Q: What does r2SCAN give for ordered CaMg₀.₅Zn₂.₅ in No. 63?
A: The volume is 20.8 Å³ per atom.

Task: estimate the r2SCAN result for Rb₃BiAs₂O₈ in No. 164.
Answer: volume 17.8 Å³ per atom

Task: estimate the r2SCAN result for Sn₂Zn₂Na₃Rb in No. 6.
Answer: volume 29.9 Å³ per atom

Task: estimate the r2SCAN result for AlAg₃Sc₄ in No. 166.
Answer: volume 19.9 Å³ per atom

Task: estimate the r2SCAN+rVV10 result for TbNd₂Rb₃Te₆ in No. 12.
Answer: volume 38.2 Å³ per atom

Task: estimate the r2SCAN+rVV10 result for Rb2Cu2HfSe4 in C2/m.
Answer: volume 24.0 Å³ per atom

Task: estimate the r2SCAN+rVV10 result for CdBiI in No. 11.
Answer: volume 35.7 Å³ per atom

Task: estimate the r2SCAN+U result for FeCu₃La₂Sr₂O₁₀ in No. 55.
Answer: volume 12.5 Å³ per atom

Q: What does r2SCAN give for AuRhSr₂ in No. 38?
A: The volume is 27.5 Å³ per atom.

Q: What does r2SCAN give for Co₂MnMo in No. 123?
A: The volume is 12.8 Å³ per atom.

Task: estimate the r2SCAN result for Eu(IO3)2 in C2/c.
Answer: volume 16.5 Å³ per atom

Task: estimate the r2SCAN result for GaLiFr₂F₆ in No. 164.
Answer: volume 17.9 Å³ per atom

Task: estimate the r2SCAN+rVV10 result for Y[B(OH)₄](SO₄)·2H₂O in No. 2.
Answer: volume 9.2 Å³ per atom

Task: estimate the r2SCAN+U result for Ti₂MnO₅ in No. 15.
Answer: volume 11.0 Å³ per atom

Q: What does r2SCAN give for CuPd₄La₂Sb₃ in No. 115?
A: The volume is 21.7 Å³ per atom.

Task: estimate the r2SCAN result for Co₅Fe₃ in No. 44.
Answer: volume 11.3 Å³ per atom

Q: What does r2SCAN give for VRh2Pt in P4/mmm?
A: The volume is 13.8 Å³ per atom.

Q: What does r2SCAN give for ordered Ta₀.₇₅Nb₀.₂₅Fe₂ in No. 160?
A: The volume is 13.5 Å³ per atom.

Task: estimate the r2SCAN+rVV10 result for La4SnBiO in Cmcm.
Answer: volume 29.6 Å³ per atom

Q: What does r2SCAN give for CrTi₂B₆ in No. 191?
A: The volume is 8.3 Å³ per atom.

Q: What does r2SCAN+rVV10 give for NaIBr in No. 12?
A: The volume is 32.9 Å³ per atom.

Q: What does r2SCAN give for GaCeSbO₆ in No. 163?
A: The volume is 12.5 Å³ per atom.

Task: estimate the r2SCAN+rVV10 result for BeLi₂Br₄ in No. 121.
Answer: volume 25.3 Å³ per atom

Task: estimate the r2SCAN result for VSc₂C₃ in No. 55.
Answer: volume 11.4 Å³ per atom